First-principles data

At the r²SCAN level, PtIr2Si4 [R-3m] (at 3 GPa) shows a density of states N(E) averaged over approximately E_F ± 0.2 eV of 0.302 states/eV per atom.